When tetragonal SrCu2SiS4 [I-42m, #121] (+3.6% biaxial strain in the (001) plane) is calculated with SevenNet-0 (machine-learned potential), the strain energy Es is 11.22 meV per atom and the ⟨σ∥⟩ (tension positive) is 2.661 GPa.
We ran LDA on triclinic In2SnS5 [P1, #1] (on the lattice of In2SnSe5) and found that its theoretical direct band gap is 1.229 eV.
We ran PBEsol+SOC on Heusler MnCo2Ti [Fm-3m] (on the lattice of MnCo2Sn) and found that its net magnetization is 1.25 Bohr magnetons per atom.
When orthorhombic BeHg2Se3 [Cmc21, #36] is calculated with r2SCAN, the mh* (harmonic average over directions) is 0.206 m0 and the maximum zone-centre phonon frequency ω_max of the modelled cell is 471.1 cm^-1.